Computed values

We ran r²SCAN with semicore states on an In atom (bonded to 6 O at 2.12 to 2.49 Å) (the higher in coupling of 2 such) in amorphous In-Ga-Zn oxide (In:Ga:Zn = 3:2:1) (defect-free, quenched sample 3) (remark: such values missed their lab check, which had only other elements; a learned potential made the glass; the sign means little, as η is near 1) and found that its quadrupole coupling C_Q of ¹¹⁵In is 252 MHz.
When an In atom (bonded to 6 O; 2.64 Å from the defect) at interstitial H (charge +1; as a hydroxyl; nearest metals Zn at 2.4 Å, In at 2.6 Å, Zn at 2.8 Å, In at 2.9 Å and In at 2.9 Å) in amorphous In-Zn oxide (In:Zn = 2:1) is calculated with LAK on r²SCAN geometries (remark: such values missed their lab check, which had only other elements; a learned potential made the glass), the quadrupole coupling C_Q of ¹¹⁵In is -165 MHz.
When an In atom (bonded to 5 O at 2.04 to 2.21 Å) in amorphous In-Ga oxide (In:Ga = 2:1) (defect-free, quenched sample 6) is calculated with LAK on r²SCAN geometries (remark: such values missed their lab check, which had only other elements; a learned potential made the glass), the quadrupole coupling C_Q of ¹¹⁵In is 232 MHz.
We ran LAK on r²SCAN geometries on an In atom (bonded to 6 O; to 5 O without the defect; 3.84 Å from the defect) at an O vacancy holding one H (charge -1; as H on metal; the missing O was bonded to 3 In; nearest metals In at 1.7 Å, In at 2.0 Å, In at 2.3 Å, In at 2.9 Å and Zn at 3.4 Å) in non-crystalline In-Zn oxide of metal composition In:Zn = 5:1 (remark: such values missed their lab check, which had only other elements; a learned potential made the glass; the structure isn't a minimum in HSE06; it may ionize in a larger cell; metals trap two of the electrons, and in HSE06 such forms are almost never as stable as charge +1) and found that its quadrupole coupling C_Q of ¹¹⁵In is -166 MHz.
We ran LAK on r²SCAN geometries on an In atom (with a share of the trapped electrons; neighbours O at 2.16, 2.16, 2.21, 2.23 and 2.26 Å; nearest metal Ga at 2.93 Å; 3.87 Å from the defect) at interstitial H (charge -1; as a hydroxyl; nearest metals In at 2.4 Å, Ga at 2.5 Å, In at 2.5 Å, In at 2.6 Å and Zn at 2.7 Å) in amorphous In-Ga-Zn oxide (In:Ga:Zn = 4:1:1) (remark: such values missed their lab check, which had only other elements; a learned potential made the glass; it may ionize in a larger cell; metals trap two of the electrons, and in HSE06 such forms are almost never as stable as charge +1; includes a lasting rearrangement of the glass) and found that its quadrupole coupling C_Q of ¹¹⁵In is 104 MHz and its field-gradient asymmetry η is 0.28.
We ran HSE06 on r²SCAN geometries on an In atom (bonded to 5 O; to 6 O without the defect; 2.40 Å from the defect) at an O vacancy (charge +2; the missing O was bonded to 4 In; nearest metals In at 2.1 Å, In at 2.2 Å, In at 2.4 Å, In at 2.6 Å and In at 3.5 Å) in amorphous In-Ga oxide (In:Ga = 3:1) (remark: such values missed their lab check, which had only other elements; a learned potential made the glass; the structure isn't a minimum in HSE06) and found that its quadrupole coupling C_Q of ¹¹⁵In is -160 MHz.